Computed values

r²SCAN+DMFT at 600 K with no U on the anions, paramagnetic, at long wavelengths gives tetragonal TiTaO4 (I4_1md, No. 109) a long-wavelength refractive index from DMFT of 2.391.